Simulation summary

formula & system & functional & remark & result \\
\hline
isolated neutral Ar–Sc diatomic system & lowest state found, referenced to the free atoms & scalar-relativistic ωB97M-V & not checked against measurements & two-body interaction energy at 1.8 Å separation 5.205 eV; two-body interaction energy at 2 Å separation 2.539 eV; two-body interaction energy at 2.2 Å separation 1.296 eV; two-body interaction energy at 2.4 Å separation 0.723 eV; two-body interaction energy at 2.6 Å separation 0.450 eV; two-body interaction energy at 2.8 Å separation 0.298 eV \\
isolated neutral P–Sc diatomic system & lowest state found, referenced to the free atoms & scalar-relativistic MP2 & not checked against measurements & two-body interaction energy at 1.1 Å separation 47.25 eV; two-body interaction energy at 1.2 Å separation 29.85 eV; two-body interaction energy at 1.4 Å separation 12.29 eV; two-body interaction energy at 1.5 Å separation 7.440 eV; two-body interaction energy at 1.6 Å separation 4.079 eV; two-body interaction energy at 1.8 Å separation -0.727 eV \\
isolated neutral P–Ca diatomic system & lowest state found, referenced to the free atoms & scalar-relativistic CCSD(T) & not checked against measurements & two-body interaction energy at 1.6 Å separation 7.685 eV; two-body interaction energy at 1.8 Å separation 3.288 eV; two-body interaction energy at 2 Å separation 1.058 eV; two-body interaction energy at 2.2 Å separation -0.158 eV \\
isolated neutral Li–Hg diatomic system & lowest state found, referenced to the free atoms & scalar-relativistic PBE0 & not checked against measurements & two-body interaction energy at 0.4 Å separation 765.4 eV; two-body interaction energy at 0.45 Å separation 551.6 eV; two-body interaction energy at 0.5 Å separation 406.6 eV; two-body interaction energy at 0.6 Å separation 234.7 eV; two-body interaction energy at 0.7 Å separation 143.8 eV; two-body interaction energy at 0.8 Å separation 91.33 eV \\
isolated neutral N–Pd diatomic system & lowest state found, referenced to the free atoms & scalar-relativistic MP2 & not checked against measurements & two-body interaction energy at 1 Å separation 36.00 eV; two-body interaction energy at 1.1 Å separation 20.07 eV; two-body interaction energy at 1.2 Å separation 10.35 eV; two-body interaction energy at 1.3 Å separation 4.395 eV; two-body interaction energy at 1.4 Å separation 1.170 eV; two-body interaction energy at 1.5 Å separation -0.542 eV \\
isolated neutral Ti–Co diatomic system & lowest state found, referenced to the free atoms & scalar-relativistic PBE0 & not checked against measurements & two-body interaction energy at 0.2 Å separation 10985.3 eV; two-body interaction energy at 0.25 Å separation 6701.0 eV; two-body interaction energy at 0.3 Å separation 4287.4 eV; two-body interaction energy at 0.35 Å separation 2884.4 eV; two-body interaction energy at 0.4 Å separation 2034.8 eV; two-body interaction energy at 0.45 Å separation 1483.3 eV \\
isolated neutral Ca–Lu diatomic system & lowest state found, referenced to the free atoms & scalar-relativistic LDA & not checked against measurements & two-body interaction energy at 1.3 Å separation 38.91 eV; two-body interaction energy at 1.4 Å separation 26.16 eV; two-body interaction energy at 1.5 Å separation 17.65 eV; two-body interaction energy at 1.6 Å separation 11.95 eV; two-body interaction energy at 1.8 Å separation 5.648 eV; two-body interaction energy at 2 Å separation 2.594 eV \\
isolated neutral As–Sn diatomic system & lowest state found, referenced to the free atoms & scalar-relativistic Hartree-Fock & not checked against measurements & two-body interaction energy at 0.7 Å separation 807.8 eV; two-body interaction energy at 0.8 Å separation 496.8 eV; two-body interaction energy at 0.9 Å separation 304.0 eV; two-body interaction energy at 1 Å separation 187.7 eV; two-body interaction energy at 1.1 Å separation 118.6 eV; two-body interaction energy at 1.2 Å separation 76.75 eV \\
isolated neutral Cd–Cs diatomic system & lowest state found, referenced to the free atoms & scalar-relativistic Hartree-Fock & not checked against measurements & two-body interaction energy at 2.4 Å separation 3.874 eV; two-body interaction energy at 2.6 Å separation 2.562 eV; two-body interaction energy at 2.8 Å separation 1.728 eV; two-body interaction energy at 3 Å separation 1.133 eV; two-body interaction energy at 3.25 Å separation 0.664 eV; two-body interaction energy at 3.5 Å separation 0.386 eV \\
isolated neutral Rb–Tc diatomic system & lowest state found, referenced to the free atoms & scalar-relativistic MP2 & not checked against measurements; less sure, as one determinant describes the pair poorly & two-body interaction energy at 2.4 Å separation 0.800 eV; two-body interaction energy at 2.6 Å separation 0.232 eV; two-body interaction energy at 2.8 Å separation -0.114 eV \\
isolated neutral Ca–Co diatomic system & lowest state found, referenced to the free atoms & scalar-relativistic r²SCAN & not checked against measurements; r2SCAN's free Co atom has a configuration that isn't the lowest in CCSD(T) & two-body interaction energy at 1.4 Å separation 5.435 eV; two-body interaction energy at 1.5 Å separation 2.542 eV; two-body interaction energy at 1.6 Å separation 1.072 eV; two-body interaction energy at 1.8 Å separation -0.424 eV; two-body interaction energy at 2 Å separation -1.006 eV \\
isolated neutral Cu–Hf diatomic system & lowest state found, referenced to the free atoms & scalar-relativistic PBE0 & not checked against measurements; lacks spin-orbit coupling, which matters here & two-body interaction energy at 1 Å separation 141.5 eV; two-body interaction energy at 1.1 Å separation 86.46 eV; two-body interaction energy at 1.2 Å separation 53.11 eV; two-body interaction energy at 1.3 Å separation 32.76 eV; two-body interaction energy at 1.4 Å separation 20.31 eV; two-body interaction energy at 1.5 Å separation 12.51 eV \\
an isolated pair of neutral Be and Bi atoms & lowest electronic state found, relative to the separate atoms & scalar-relativistic PBE0 & not checked against measurements; lacks spin-orbit coupling, which matters here & two-body interaction energy at 0.8 Å separation 129.2 eV; two-body interaction energy at 0.9 Å separation 82.49 eV; two-body interaction energy at 1 Å separation 54.02 eV; two-body interaction energy at 1.1 Å separation 36.14 eV; two-body interaction energy at 1.2 Å separation 24.50 eV; two-body interaction energy at 1.3 Å separation 16.70 eV \\
isolated neutral V–Ni diatomic system & lowest state found, referenced to the free atoms & scalar-relativistic r²SCAN & not checked against measurements & two-body interaction energy at 0.5 Å separation 1099.8 eV; two-body interaction energy at 0.6 Å separation 559.8 eV; two-body interaction energy at 0.7 Å separation 304.7 eV \\
an isolated pair of neutral Ga and Pd atoms & lowest electronic state found, relative to the separate atoms & scalar-relativistic ωB97M-V & not checked against measurements & two-body interaction energy at 0.7 Å separation 644.6 eV; two-body interaction energy at 0.8 Å separation 392.1 eV; two-body interaction energy at 0.9 Å separation 246.1 eV; two-body interaction energy at 1 Å separation 156.4 eV; two-body interaction energy at 1.1 Å separation 99.11 eV; two-body interaction energy at 1.2 Å separation 61.29 eV \\
isolated neutral Sn–Ba diatomic system & lowest state found, referenced to the free atoms & scalar-relativistic LDA & not checked against measurements & two-body interaction energy at 0.8 Å separation 760.7 eV; two-body interaction energy at 0.9 Å separation 483.2 eV; two-body interaction energy at 1 Å separation 309.1 eV; two-body interaction energy at 1.1 Å separation 202.9 eV; two-body interaction energy at 1.2 Å separation 137.0 eV; two-body interaction energy at 1.3 Å separation 94.39 eV \\
isolated neutral H–W diatomic system & lowest state found, referenced to the free atoms & scalar-relativistic LDA & not checked against measurements; lacks spin-orbit coupling, which matters here & two-body interaction energy at 0.45 Å separation 175.9 eV; two-body interaction energy at 0.5 Å separation 129.4 eV; two-body interaction energy at 0.6 Å separation 72.38 eV; two-body interaction energy at 0.7 Å separation 41.73 eV; two-body interaction energy at 0.8 Å separation 24.33 eV; two-body interaction energy at 0.9 Å separation 13.88 eV \\
isolated neutral Br–Ir diatomic system & lowest state found, referenced to the free atoms & scalar-relativistic LDA & not checked against measurements & two-body interaction energy at 0.35 Å separation 9172.5 eV; two-body interaction energy at 0.4 Å separation 6295.5 eV; two-body interaction energy at 0.45 Å separation 4439.4 eV; two-body interaction energy at 0.5 Å separation 3162.1 eV; two-body interaction energy at 0.6 Å separation 1654.9 eV; two-body interaction energy at 0.7 Å separation 933.3 eV \\
an isolated pair of neutral Pd and Ba atoms & lowest electronic state found, relative to the separate atoms & scalar-relativistic r²SCAN & not checked against measurements & two-body interaction energy at 0.8 Å separation 695.6 eV; two-body interaction energy at 0.9 Å separation 437.4 eV; two-body interaction energy at 1 Å separation 271.1 eV; two-body interaction energy at 1.1 Å separation 167.7 eV; two-body interaction energy at 1.2 Å separation 104.0 eV; two-body interaction energy at 1.3 Å separation 64.61 eV \\
an isolated pair of neutral Ca and Ag atoms & lowest electronic state found, relative to the separate atoms & scalar-relativistic ωB97M-V & not checked against measurements & two-body interaction energy at 0.25 Å separation 9757.8 eV; two-body interaction energy at 0.3 Å separation 6504.6 eV; two-body interaction energy at 0.35 Å separation 4380.3 eV; two-body interaction energy at 0.4 Å separation 3065.5 eV; two-body interaction energy at 0.45 Å separation 2217.0 eV; two-body interaction energy at 0.5 Å separation 1644.1 eV \\
isolated neutral Al–Xe diatomic system & lowest state found, referenced to the free atoms & scalar-relativistic CCSD(T) & not checked against measurements & two-body interaction energy at 1.2 Å separation 68.03 eV; two-body interaction energy at 1.3 Å separation 49.29 eV; two-body interaction energy at 1.4 Å separation 35.62 eV; two-body interaction energy at 1.5 Å separation 25.61 eV; two-body interaction energy at 1.6 Å separation 18.36 eV; two-body interaction energy at 1.8 Å separation 9.434 eV \\
isolated neutral O–Ir diatomic system & lowest state found, referenced to the free atoms & scalar-relativistic LDA & not checked against measurements & two-body interaction energy at 0.5 Å separation 909.5 eV; two-body interaction energy at 0.6 Å separation 490.8 eV; two-body interaction energy at 0.7 Å separation 267.1 eV \\
an isolated pair of neutral Pd and Hf atoms & lowest electronic state found, relative to the separate atoms & scalar-relativistic CCSD(T) & not checked against measurements & two-body interaction energy at 0.9 Å separation 372.9 eV; two-body interaction energy at 1 Å separation 223.2 eV \\
isolated neutral Na–Se diatomic system & lowest state found, referenced to the free atoms & scalar-relativistic Hartree-Fock & not checked against measurements & two-body interaction energy at 0.5 Å separation 766.6 eV; two-body interaction energy at 0.6 Å separation 452.7 eV; two-body interaction energy at 0.7 Å separation 268.0 eV; two-body interaction energy at 0.8 Å separation 158.8 eV; two-body interaction energy at 0.9 Å separation 97.16 eV; two-body interaction energy at 1 Å separation 61.94 eV \\